Compound; Case; Method; Remark; Result
amorphous HfO2 with 6.7 OH/nm²; "tetrakis(dimethylamido)hafnium adsorbed on a full inhibitor layer of dichlorodimethylsilane (bound by SiMe2Cl2 + H* → SiC2H6Cl* + HCl; 3.3 per nm²), 1.19 nm² slab cell, gas phase at 10 Pa"; transition-state theory on r2SCAN+rVV10; "not checked against measurements; one patch of a glass that a learned potential made; with estimated vibrations"; common logarithm of the fraction of sites occupied by the intact molecule at equilibrium at 250 °C, disregarding reactions -8.9
clean TiN(100) surface; "reaction Mo(cht)(CO)3 → Mo(cht)(CO)2* + CO* (and then CO leaves to the gas; Mo(cht)(CO)3 = tricarbonyl(cycloheptatriene)molybdenum) at a full inhibitor layer of acetylacetone (enol) (bound by Hacac → C5H7O2* + ½ H2; 3.4 per nm²), less one molecule per cell,, 1.78 nm² slab cell, gas phase at 10 Pa"; transition-state theory on r2SCAN+rVV10; "not checked against measurements; a spectator ligand has slipped on or left its metal; with estimated vibrations"; "log10 of the net turnover frequency in s⁻¹ at 150 °C, neglecting competing reactions -9.4; log10 of the net turnover frequency in s⁻¹ at 250 °C, neglecting competing reactions -7.6; log10 of the net turnover frequency in s⁻¹ at 350 °C, neglecting competing reactions -6.5"
amorphous SiO2 with 4.1 OH/nm²; "reaction [C6H5O]* + MoCl5 → Cl* + [C6H5O]MoCl4 at a full inhibitor layer of phenol (bound by phenol + OH* → C6H5O* + H2O; 4.1 per nm²), less one molecule per cell,, 1.45 nm² slab cell, gas phase at 10 Pa"; transition-state theory on rev-vdW-DF2//r2SCAN+rVV10; "not checked against measurements; an unconfirmed saddle; one patch of a glass that a learned potential made; the slab has a lower form; with estimated vibrations"; "activation energy of the reaction from the adsorbed state, from the local Arrhenius slope at 400 °C 1.52 eV; decadic logarithm of the rate coefficient in s⁻¹ for reaction out of the adsorbed state at 400 °C -0.1; log10 kr (reverse reaction, kr in s⁻¹) at 400 °C 2.2; log10 of the fraction of impinging molecules that react at 400 °C -13.1"
W (110), bare; "reaction C6H5* + H2O → C6H6 + OH* at a full inhibitor layer of C6H6 (bound by C6H6 → C6H5* + ½ H2; 2.7 per nm²), simulation cell cross-section 1.48 nm²"; r2SCAN+rVV10; "this method missed its lab check on layers' densities and losses; includes a rearrangement of the surface"; activation barrier relative to the adsorbed state 0.10 eV
Cu (111), bare; "reaction [C6H6N]* + RuCpEt(CO)2 → Et* + [C6H6N]Ru(C5H5)(CO)2 (RuCpEt(CO)2 = dicarbonyl(cyclopentadienyl)(ethyl)ruthenium) at a full inhibitor layer of aniline (bound by aniline → C6H6N* + ½ H2; 5.4 per nm²), 1.48 nm² slab cell, gas phase at 10 Pa"; transition-state theory on rev-vdW-DF2//r2SCAN+rVV10; "not checked against measurements; a surface atom is drawn up, over an unknown barrier; an inhibitor lifts off the surface, over an unknown barrier; from a constrained structure, not a true saddle; with estimated vibrations"; decadic logarithm of the rate coefficient in s⁻¹ for reaction out of the adsorbed state at 250 °C -18.7
Ru (0001), bare; "reaction Ta(NtBu)(NMe2)3 → C10H26N4Ta* + H* (by C-H scission; Ta(NtBu)(NMe2)3 = (tert-butylimido)tris(dimethylamido)tantalum) at a full inhibitor layer of butanethiol (bound by BuSH → C4H9S* + ½ H2; 5.7 per nm²), less one molecule per cell,, 1.57 nm² slab cell, gas phase at 10 Pa"; transition-state theory on rev-vdW-DF2//r2SCAN+rVV10; "not checked against measurements; an unconfirmed saddle; with estimated vibrations"; "activation energy of the reaction from the adsorbed state, from the local Arrhenius slope at 250 °C 2.33 eV; decadic logarithm of the rate coefficient in s⁻¹ for reaction out of the adsorbed state at 250 °C -13.6; log10 kr (reverse reaction, kr in s⁻¹) at 250 °C 8.6; log10 of the fraction of impinging molecules that react at 250 °C -28.1"